At the r²SCAN+rVV10 level, the reaction Hf-O + H2 → Hf-H + H-O of one molecule with one Hf-O bond in amorphous HfAl2O5 (at one 1.93 Å bond picked for a low transition state, with the attacked Hf bonded to 7 O, and the leaving O to 2 Hf at an angle of 150° to the bond) (remark: this method missed its lab check on reaction energies; a learned potential made the glass; the search is unsure in glasses with a metal; the attacked bond doesn't fully break) shows a free energy change of the reaction at 25 °C with every gaseous species at 1 bar of 1.69 eV, a free energy change of the reaction at 400 °C with every gaseous species at 1 bar of 2.20 eV and a free energy change of the reaction at 900 °C with every gaseous species at 1 bar of 2.88 eV.

At the r²SCAN+rVV10 level, the reaction Se-Se + HBr → Se-Br + H-Se of one molecule with one Se-Se bond in GeSe2 in non-crystalline form (at one 2.41 Å bond picked for a low transition state, with the attacked Se bonded to 1 Ge and 1 Se, and the leaving Se to 1 Ge and 1 Se at an angle of 86° to the bond) (remark: this method missed its lab check on reaction energies; a learned potential made the glass) shows a free energy change of the reaction at 25 °C with every gaseous species at 1 bar of 1.07 eV, a free energy change of the reaction at 400 °C with every gaseous species at 1 bar of 1.59 eV and a free energy change of the reaction at 900 °C with every gaseous species at 1 bar of 2.25 eV.

According to r²SCAN+rVV10, the reaction Si-Si + HBr → Si-Br + H-Si of one molecule with one Si-Si bond in a-SiO_x with x = 1.75 (simulation cell: Si40O70) (single reaction site chosen for low E_TS, 2.32 Å bond, first shell of attacked Si: 3 O and 1 Si, of leaving Si: 3 O and 1 Si, θ at the leaving atom = 104°, 114° and 115° relative to the bond) (remark: this method missed its lab check on reaction energies; the glass is a bond-switching model; other bonds change too) has a free energy change of the reaction at 25 °C with every gaseous species at 1 bar of 0.66 eV, a free energy change of the reaction at 400 °C with every gaseous species at 1 bar of 1.25 eV and a free energy change of the reaction at 900 °C with every gaseous species at 1 bar of 2.01 eV.

According to r²SCAN+rVV10, the reaction Si-O + CH3OH → Si-OCH3 + H-O of one molecule with one Si-O bond in a-SiOC (9 at.% C, H-free, Si42C10O64 supercell) (single typical site: bond length 1.63 Å, Si under attack with 4 O neighbors, departing O with 2 Si neighbors and a bond angle of 134°) (remark: this method missed its lab check on reaction energies; the glass is a bond-switching model) has a free energy change of the reaction at 25 °C with every gaseous species at 1 bar of 1.41 eV, a free energy change of the reaction at 400 °C with every gaseous species at 1 bar of 2.13 eV and a free energy change of the reaction at 900 °C with every gaseous species at 1 bar of 3.03 eV.